{"compound": "InGaZnO4 (amorphous, low density, 5.53 g/cm³)", "system": "O atom (bonded to 1 In and 2 Ga; 3.08 Å from the defect) at an O vacancy holding two H (charge +2; as one H on metal and a hydroxyl; the missing O was bonded to 1 Ga and 2 Zn; nearest metals Ga at 2.1 Å, Zn at 2.2 Å, Zn at 2.5 Å, Zn at 3.3 Å and Ga at 3.9 Å)", "method": "LAK on r2SCAN geometries", "remark": "such values missed their lab check; a learned potential made the glass", "quadrupole coupling C_Q of ¹⁷O [MHz]": 5.12}